Relaxed structures from a DFT study of interstitial Al at the Si core of the 90° Shockley partial in SiC (F-43m)

They can include metastable forms and reference structures, such as a clean host or a free molecule. Learned potentials proposed many of the starting structures, and made any amorphous part.

The defect in the dipole's cell (AlC288Si288, charge +2, net moment 1 μB), relaxed in r2SCAN:
577
Lattice="15.0888 -15.1411 0.0158 16.9147 15.1411 -0.0209 0 0 12.3218" pbc="T T T"
C 12.051 -10.41 0.011
Si 13.832 -9.776 0.009
C 8.432 -7.887 0.019
C 13.82 -7.876 0.007
Si 10.231 -7.239 0.009
C 15.648 -5.358 0.003
C 20.927 -5.387 0.003
C 10.255 -5.307 0.009
Si 22.698 -4.788 0.019
Si 6.536 -4.733 0.008
Si 12.096 -4.705 0.017
C 22.754 -2.904 0.021
C 27.833 -2.916 0.005
C 2.596 -0.312 0.025
Si 0.791 0.323 0
Si 6.004 0.358 0.008
C 27.266 2.16 0.004
Si 29.039 2.832 -0.007
Si 12.853 2.915 -0.004
C 18.157 4.736 -0.003
C 23.547 4.678 0.027
C 12.864 4.771 0
Si 19.95 5.35 0.002
Si 25.349 5.326 0.003
Si 14.635 5.388 -0.001
C 9.334 7.243 -0.008
C 19.947 7.245 0
C 14.624 7.259 0.002
Si 11.097 7.858 0.014
Si 16.389 7.89 -0.003
Si 21.73 7.868 0.007
C 11.072 9.715 0.043
C 16.339 9.773 -0.008
C 21.68 9.769 -0.006
Si 12.816 10.359 0.002
Si 18.096 10.404 -0.012
Si 11.031 0.489 0.124
Si 23.55 2.753 0.062
Si 24.522 -2.324 0.166
C 25.056 -0.501 0.602
Si 8.791 0.562 1.092
C 26.587 -0.492 1.314
C 8.813 -2.926 1.448
C 8.476 2.337 1.442
C 13.048 -12.932 1.546
Si 14.807 -12.293 1.549
C 14.734 -10.403 1.548
C 20.03 -10.38 1.53
Si 16.501 -9.771 1.546
C 11.125 -7.878 1.549
C 16.489 -7.883 1.544
C 21.773 -7.891 1.535
Si 12.926 -7.252 1.549
Si 18.26 -7.253 1.542
Si 23.541 -7.293 1.546
C 18.294 -5.37 1.541
Si 20.07 -4.756 1.543
Si 9.25 -4.726 1.51
Si 14.784 -4.726 1.546
C 20.158 -2.872 1.537
C 3.732 -2.833 1.543
C 14.92 -2.824 1.547
Si 16.741 -2.194 1.537
Si 11.938 -1.952 1.534
C 22.18 -0.384 1.487
C 16.976 -0.309 1.521
Si 18.796 0.315 1.494
Si 30.163 0.314 1.51
C 3.256 2.223 1.532
C 18.977 2.2 1.525
C 13.726 2.304 1.537
Si 20.806 2.8 1.531
Si 4.977 2.892 1.516
Si 15.487 2.899 1.535
Si 10.226 2.979 1.515
C 20.84 4.698 1.541
C 26.242 4.668 1.539
C 10.223 4.809 1.529
C 15.515 4.767 1.538
Si 6.691 5.397 1.504
Si 11.994 5.399 1.539
Si 17.287 5.382 1.537
C 22.632 7.219 1.549
C 17.279 7.264 1.538
Si 13.741 7.882 1.544
Si 19.053 7.884 1.539
C 13.699 9.753 1.546
C 19.001 9.777 1.533
Si 15.444 10.398 1.534
Si 20.767 10.408 1.533
C 15.349 12.281 1.522
Si 17.081 12.929 1.521
C 16.878 14.822 1.518
Si 11.126 -9.802 1.552
Si 7.499 -7.275 1.559
C 7.457 -5.378 1.55
C 23.537 -5.449 1.556
C 12.971 -5.342 1.55
Si 25.285 -4.837 1.621
Si 21.932 -2.273 1.551
Si 26.958 -2.328 1.553
Si 5.485 -2.187 1.565
Si 9.836 -1.555 1.608
C 5.304 -0.284 1.6
C 11.989 -0.091 1.6
Si 3.45 0.336 1.561
Si 13.692 0.452 1.56
Si 26.269 2.727 1.551
Si 22.643 5.31 1.566
C 11.982 7.251 1.552
C 25.258 -2.996 1.711
C 24.388 2.107 1.655
Si 23.927 0.232 1.867
C 9.23 -0.267 2.792
C 29.27 -0.334 3.009
Si 21.357 0.268 3.018
Si 27.396 0.267 2.962
Si 7.583 2.934 3.006
C 7.583 4.783 3.035
C 15.71 -12.926 3.088
Si 17.457 -12.287 3.089
C 12.047 -10.417 3.088
C 17.392 -10.405 3.084
Si 13.829 -9.779 3.087
Si 19.145 -9.765 3.077
C 8.43 -7.888 3.095
C 13.819 -7.88 3.086
C 19.13 -7.894 3.08
Si 15.606 -7.255 3.084
Si 20.892 -7.278 3.077
Si 10.224 -7.227 3.082
C 15.648 -5.361 3.085
C 20.903 -5.422 3.082
C 10.235 -5.275 3.064
Si 22.668 -4.848 3.089
Si 6.545 -4.709 3.097
Si 12.083 -4.694 3.076
Si 17.439 -4.735 3.082
C 22.678 -3.023 3.087
C 27.836 -2.903 3.1
C 6.334 -2.782 3.132
C 12.285 -2.784 3.143
C 17.555 -2.845 3.082
Si 2.815 -2.21 3.095
Si 14.141 -2.174 3.127
Si 19.346 -2.223 3.077
C 2.614 -0.313 3.092
C 14.384 -0.287 3.119
C 19.565 -0.335 3.056
Si 0.808 0.323 3.072
Si 16.177 0.339 3.093
Si 11 0.466 3.075
C 16.315 2.224 3.077
C 21.667 2.154 3.095
C 27.242 2.165 3.064
C 5.841 2.312 3.06
C 11.059 2.308 3.052
Si 18.112 2.846 3.073
Si 29.028 2.822 3.059
Si 12.84 2.906 3.069
C 18.16 4.735 3.077
C 23.544 4.677 3.128
C 12.858 4.765 3.08
Si 19.953 5.348 3.081
Si 25.349 5.323 3.087
Si 9.34 5.404 3.067
Si 14.632 5.385 3.078
C 9.333 7.25 3.078
C 19.95 7.246 3.08
C 14.622 7.256 3.083
Si 11.1 7.852 3.098
Si 16.387 7.888 3.079
Si 21.734 7.872 3.085
C 11.081 9.699 3.126
C 16.337 9.771 3.076
C 21.686 9.779 3.079
Si 12.815 10.361 3.092
Si 18.094 10.402 3.074
C 17.986 12.292 3.066
Si 14.449 12.918 3.055
Al 8.204 -2.334 3.211
Si 6.012 0.452 3.188
Si 23.538 2.754 3.185
Si 24.357 -2.349 3.263
C 23.85 -0.516 3.728
Si 8.155 0.441 4.2
C 22.315 -0.505 4.404
C 26.731 -0.38 4.546
C 8.464 2.266 4.517
C 13.034 -12.935 4.621
Si 14.801 -12.298 4.626
C 14.73 -10.406 4.627
C 20.032 -10.378 4.622
Si 11.144 -9.779 4.628
Si 16.498 -9.774 4.624
C 11.132 -7.865 4.622
C 16.486 -7.887 4.624
C 21.777 -7.893 4.616
Si 18.257 -7.258 4.62
Si 23.542 -7.285 4.634
Si 7.531 -7.241 4.637
Si 12.928 -7.244 4.624
C 18.289 -5.379 4.622
C 23.54 -5.434 4.642
C 7.524 -5.304 4.629
C 12.965 -5.339 4.62
Si 20.064 -4.771 4.62
Si 9.357 -4.674 4.641
Si 14.782 -4.731 4.627
C 20.145 -2.897 4.62
Si 21.915 -2.331 4.61
Si 26.951 -2.271 4.63
Si 16.743 -2.201 4.633
C 16.976 -0.315 4.631
Si 3.412 0.335 4.646
Si 18.775 0.318 4.607
Si 30.141 0.312 4.569
Si 13.502 0.36 4.637
C 3.256 2.224 4.617
C 13.652 2.236 4.615
C 18.964 2.206 4.618
Si 20.789 2.818 4.621
Si 26.338 2.807 4.636
Si 4.98 2.897 4.608
Si 10.202 2.92 4.585
Si 15.449 2.86 4.614
C 15.494 4.74 4.618
C 20.839 4.717 4.627
C 26.277 4.712 4.622
C 10.213 4.771 4.605
Si 22.646 5.335 4.649
Si 6.697 5.391 4.586
Si 11.984 5.383 4.621
Si 17.277 5.367 4.617
C 11.978 7.239 4.636
C 17.274 7.253 4.619
C 22.651 7.252 4.63
Si 13.739 7.873 4.625
Si 19.051 7.878 4.62
C 13.7 9.743 4.626
C 19 9.77 4.617
Si 15.443 10.398 4.615
Si 20.767 10.404 4.622
C 15.347 12.286 4.602
Si 17.081 12.931 4.605
C 16.876 14.825 4.583
Si 25.294 -4.826 4.681
C 25.273 -2.977 4.736
C 3.719 -2.845 4.655
C 9.422 -2.765 4.688
C 14.936 -2.838 4.652
Si 5.462 -2.19 4.659
Si 11.296 -2.156 4.652
C 5.182 -0.298 4.681
C 11.601 -0.256 4.667
C 24.559 2.14 4.74
Si 24.989 0.259 4.952
C 7.908 -0.304 5.969
Si 21.531 0.258 6.048
Si 8.338 -2.183 6.132
C 19.656 -0.341 6.104
C 29.352 -0.337 6.124
Si 27.561 0.265 6.08
C 5.882 2.247 6.137
C 21.699 2.156 6.137
C 11.06 2.338 6.147
Si 7.595 2.914 6.081
C 7.584 4.767 6.115
Si 9.341 5.388 6.143
Si 14.452 12.909 6.142
C 15.705 -12.925 6.167
Si 17.452 -12.285 6.167
C 12.05 -10.41 6.17
C 17.393 -10.4 6.164
Si 13.83 -9.775 6.169
Si 19.144 -9.749 6.155
C 8.435 -7.882 6.178
C 13.818 -7.877 6.166
C 19.136 -7.878 6.158
Si 15.605 -7.256 6.166
Si 20.904 -7.261 6.156
Si 10.234 -7.248 6.17
C 15.646 -5.364 6.167
C 20.928 -5.39 6.163
C 10.265 -5.34 6.164
Si 22.699 -4.79 6.18
Si 6.581 -4.704 6.173
Si 12.083 -4.717 6.165
Si 17.439 -4.738 6.163
C 22.756 -2.906 6.181
C 27.831 -2.917 6.166
C 6.509 -2.803 6.168
C 12.197 -2.813 6.164
C 17.562 -2.849 6.168
Si 2.822 -2.204 6.185
Si 14.048 -2.198 6.17
Si 19.359 -2.224 6.155
C 2.606 -0.311 6.187
C 14.303 -0.309 6.166
Si 0.795 0.324 6.161
Si 16.12 0.329 6.154
Si 6.05 0.367 6.174
Si 10.982 0.513 6.243
C 16.287 2.214 6.157
C 27.266 2.16 6.165
Si 18.094 2.845 6.154
Si 23.55 2.755 6.226
Si 29.038 2.833 6.153
Si 12.836 2.907 6.155
C 18.153 4.734 6.16
C 23.548 4.681 6.19
C 12.859 4.763 6.161
Si 25.348 5.329 6.166
Si 14.629 5.381 6.16
Si 19.951 5.353 6.164
C 9.334 7.236 6.155
C 14.623 7.254 6.164
C 19.955 7.252 6.162
Si 11.096 7.855 6.178
Si 16.387 7.887 6.16
Si 21.744 7.883 6.167
C 11.071 9.713 6.205
C 16.34 9.772 6.157
C 21.711 9.788 6.158
Si 12.814 10.357 6.164
Si 18.099 10.406 6.157
C 17.989 12.296 6.155
Si 24.523 -2.324 6.327
C 25.057 -0.501 6.763
Si 8.756 0.508 7.403
C 26.587 -0.493 7.475
C 9.403 -2.748 7.648
C 22.184 -0.385 7.648
C 8.448 2.307 7.625
C 13.048 -12.931 7.705
Si 14.807 -12.292 7.708
C 14.734 -10.402 7.707
C 20.03 -10.374 7.684
Si 11.128 -9.804 7.714
Si 16.501 -9.772 7.705
C 11.125 -7.886 7.713
C 16.489 -7.886 7.704
C 21.775 -7.893 7.692
Si 12.924 -7.253 7.71
Si 18.26 -7.256 7.7
Si 23.541 -7.295 7.707
Si 7.535 -7.237 7.721
C 23.537 -5.451 7.717
C 18.296 -5.376 7.701
C 7.536 -5.3 7.712
C 12.962 -5.346 7.711
Si 20.071 -4.759 7.702
Si 9.357 -4.681 7.683
Si 14.773 -4.732 7.707
C 20.165 -2.876 7.697
C 3.802 -2.812 7.717
C 14.889 -2.836 7.708
Si 21.936 -2.275 7.712
Si 26.956 -2.328 7.714
Si 5.591 -2.156 7.727
Si 11.322 -2.172 7.692
Si 16.716 -2.206 7.699
C 11.709 -0.294 7.735
C 16.952 -0.319 7.683
Si 3.462 0.344 7.715
Si 13.506 0.347 7.707
Si 18.783 0.311 7.655
Si 30.161 0.315 7.669
C 3.26 2.227 7.688
C 13.646 2.226 7.697
C 18.969 2.199 7.686
Si 26.269 2.728 7.712
Si 20.805 2.804 7.692
Si 4.978 2.903 7.671
Si 10.204 2.947 7.693
Si 15.436 2.857 7.697
C 15.491 4.738 7.699
C 20.846 4.708 7.702
C 26.242 4.668 7.7
C 10.215 4.786 7.695
Si 22.653 5.326 7.728
Si 6.694 5.394 7.659
Si 11.986 5.384 7.703
Si 17.275 5.37 7.699
C 11.978 7.24 7.714
C 17.279 7.259 7.7
C 22.658 7.252 7.71
Si 13.737 7.874 7.706
Si 19.06 7.89 7.7
C 13.696 9.748 7.707
C 19.021 9.787 7.696
Si 15.442 10.396 7.696
Si 20.799 10.428 7.697
C 15.344 12.28 7.684
Si 17.074 12.929 7.684
C 16.874 14.823 7.675
Si 25.284 -4.838 7.783
C 5.342 -0.263 7.761
C 24.389 2.107 7.816
C 25.258 -2.997 7.872
Si 23.929 0.232 8.028
C 9.104 -0.286 9.086
Si 27.396 0.267 9.122
C 15.709 -12.924 9.246
Si 17.455 -12.285 9.248
C 17.392 -10.403 9.244
Si 13.829 -9.78 9.248
Si 19.144 -9.763 9.237
C 13.819 -7.881 9.248
C 19.13 -7.893 9.24
Si 15.606 -7.258 9.244
Si 20.893 -7.279 9.235
C 15.648 -5.367 9.242
C 20.904 -5.423 9.242
C 10.247 -5.303 9.246
Si 22.668 -4.847 9.249
Si 17.439 -4.74 9.24
C 22.68 -3.023 9.248
C 17.56 -2.852 9.23
Si 2.823 -2.203 9.238
Si 14.038 -2.193 9.245
Si 19.348 -2.227 9.23
Si 8.586 -2.123 9.205
C 2.609 -0.308 9.238
C 19.566 -0.338 9.209
C 29.269 -0.334 9.169
Si 0.805 0.325 9.225
Si 16.126 0.33 9.233
Si 21.357 0.268 9.175
C 11.02 2.237 9.224
C 16.292 2.214 9.233
C 27.242 2.165 9.224
C 5.82 2.346 9.224
Si 18.1 2.843 9.229
Si 29.028 2.822 9.22
Si 12.799 2.865 9.238
Si 7.569 2.954 9.178
C 12.843 4.737 9.241
C 18.158 4.735 9.236
C 7.578 4.797 9.198
Si 25.35 5.326 9.247
Si 9.339 5.401 9.231
Si 14.618 5.368 9.24
Si 19.957 5.357 9.241
C 9.332 7.248 9.239
C 14.618 7.244 9.243
C 19.966 7.263 9.24
Si 16.384 7.883 9.239
Si 21.76 7.901 9.246
C 16.339 9.769 9.234
C 21.743 9.828 9.238
Si 18.099 10.405 9.231
C 17.991 12.295 9.217
Si 14.445 12.918 9.214
C 12.048 -10.419 9.251
C 8.435 -7.883 9.259
Si 10.229 -7.236 9.251
Si 12.073 -4.706 9.253
Si 6.631 -4.648 9.257
C 27.833 -2.903 9.261
C 12.16 -2.799 9.263
C 6.622 -2.672 9.257
C 14.296 -0.306 9.255
Si 10.873 0.358 9.27
C 21.668 2.155 9.253
Si 23.539 2.756 9.344
C 23.546 4.681 9.288
Si 11.099 7.849 9.259
C 11.08 9.698 9.287
Si 12.813 10.36 9.252
Si 24.358 -2.349 9.424
Si 5.986 0.499 9.364
C 23.851 -0.516 9.889
Si 8.088 0.514 10.41
C 22.315 -0.504 10.563
C 26.732 -0.379 10.707
Si 30.141 0.312 10.728
C 8.438 2.315 10.706
Si 6.691 5.403 10.749
C 16.876 14.825 10.74
C 13.034 -12.935 10.782
Si 14.801 -12.298 10.786
C 14.731 -10.406 10.789
C 20.026 -10.368 10.787
Si 11.145 -9.78 10.792
Si 16.499 -9.774 10.786
C 11.134 -7.867 10.79
C 16.487 -7.887 10.786
C 21.774 -7.884 10.777
Si 18.258 -7.259 10.781
Si 23.541 -7.282 10.794
Si 7.532 -7.241 10.801
Si 12.93 -7.245 10.788
C 18.29 -5.379 10.782
C 23.539 -5.432 10.802
C 7.528 -5.303 10.801
C 12.967 -5.34 10.789
Si 20.064 -4.771 10.78
Si 25.294 -4.825 10.841
Si 9.346 -4.672 10.798
Si 14.783 -4.73 10.78
C 20.146 -2.898 10.777
C 3.739 -2.839 10.766
C 14.938 -2.836 10.754
C 9.372 -2.733 10.815
Si 21.915 -2.331 10.769
Si 26.951 -2.271 10.791
Si 5.482 -2.161 10.758
Si 16.742 -2.202 10.764
Si 11.309 -2.149 10.83
C 5.139 -0.287 10.825
C 16.968 -0.315 10.763
Si 3.391 0.336 10.798
Si 18.771 0.318 10.752
Si 13.487 0.353 10.801
C 3.246 2.228 10.779
C 13.65 2.229 10.778
C 18.964 2.206 10.77
Si 20.788 2.819 10.777
Si 26.339 2.807 10.796
Si 4.966 2.91 10.777
Si 10.194 2.908 10.755
Si 15.444 2.857 10.775
C 15.493 4.739 10.778
C 20.84 4.718 10.785
C 26.277 4.711 10.782
C 10.213 4.765 10.767
Si 22.646 5.336 10.809
Si 11.982 5.378 10.782
Si 17.276 5.367 10.777
C 11.978 7.237 10.795
C 17.276 7.254 10.778
C 22.653 7.256 10.792
Si 13.738 7.871 10.784
Si 19.054 7.881 10.778
C 13.7 9.742 10.785
C 19.007 9.774 10.77
Si 15.443 10.397 10.773
Si 20.776 10.411 10.769
C 15.346 12.286 10.758
Si 17.08 12.931 10.756
C 25.273 -2.976 10.898
C 11.62 -0.27 10.851
C 24.56 2.14 10.899
Si 24.99 0.259 11.112
C 7.783 -0.282 12.114
Si 8.099 -2.2 12.176
Si 21.53 0.258 12.204
Si 27.563 0.265 12.241
Si 7.576 2.946 12.243
C 15.702 -12.925 12.329
Si 17.448 -12.285 12.331
C 17.391 -10.399 12.328
Si 19.143 -9.748 12.322
C 19.135 -7.876 12.323
Si 15.606 -7.253 12.326
Si 20.903 -7.258 12.32
Si 17.44 -4.734 12.321
C 6.361 -2.833 12.284
C 12.32 -2.806 12.284
C 17.558 -2.842 12.315
Si 2.816 -2.205 12.322
Si 14.149 -2.182 12.285
Si 19.357 -2.221 12.309
C 14.37 -0.289 12.311
C 19.653 -0.339 12.256
C 29.355 -0.337 12.285
Si 16.158 0.339 12.298
C 16.309 2.225 12.312
C 21.699 2.155 12.295
C 5.87 2.251 12.302
C 11.077 2.339 12.312
Si 18.106 2.849 12.31
C 7.576 4.79 12.283
Si 9.34 5.396 12.301
C 17.987 12.294 12.299
Si 14.455 12.91 12.301
